Computed values

[r2SCAN] CsMg2Cu2As3 (space group Pmmm), at 1.5 GPa: N(E) within ~0.2 eV of E_F = 0.449 states/eV per atom
[PBEsol] Pd6AgAuZn4 (space group I4/mmm): N(E) within ~0.4 eV of E_F = 0.242 states/eV per atom